Within SevenNet-0 (machine-learned potential), tetragonal ordered Hf₀.₂₅Ti₀.₇₅N (space group P4/mmm) (+1% biaxial strain in the (001) plane) is found to have a volume of 10.4 Å³/atom.
tetragonal zirconium silicide (Zr₃Si) (space group P4₂/n) was studied in r2SCAN meta-GGA, where its volume equals 20.7 Å³/atom.
rhombohedral BaCaF₂Cl₂ (space group R3̄m) (at 1 GPa) was studied in DFT (PBE), where its volume equals 23.9 Å³/atom.
orthorhombic Ta₂W₃CN₄ (space group Amm2) (+0.5% uniaxial strain along [001]) was studied in DFT (PBEsol), where its volume equals 10.4 Å³/atom.